hexagonal ZrHf2B6 (P6/mmm) by PBEsol -> ΔEf -1.1 eV per atom
W3VC4 (Cmm2) by HSE06 -> ΔEf -0.2 eV per atom
Ti2V2N3 (C2/m) by WC (remark: doubtful: it includes the strain energy of another functional's geometry) -> ΔEf -1.5 eV per atom
tetragonal Rb2MnCl5Br (I4mm) by MACE-MPA-0 (machine-learned potential) -> ΔEf -1.5 eV per atom
monoclinic Ag2CdSnS4 (Pm) by LDA -> ΔEf -0.3 eV per atom [observed: Ag2CdSnS4 (phase not stated): formation enthalpy = -383.3 kJ/mol (298 K)]
monoclinic H2Sn2SOI2 (Cm) by rVV10 -> ΔEf -0.8 eV per atom
monoclinic Ag2Al2STe2Se (C2) by r²SCAN -> ΔEf -0.6 eV per atom
monoclinic BaCaNi (P21/m) by r²SCAN -> ΔEf 0.0 eV per atom
CaF2 (Fm-3m), started as fluorite by PBEsol+D3 -> ΔEf -4.3 eV per atom [observed: formation enthalpy = -1220 kJ/mol (298 K)]
monoclinic InSn2 (C2/m) by LDA -> ΔEf 0.1 eV per atom
tetragonal TaTiMo3 (I4mm) by MS1 -> ΔEf -0.1 eV per atom
CaMgAgAuCd (C2221) by r²SCAN+SOC -> ΔEf -0.4 eV per atom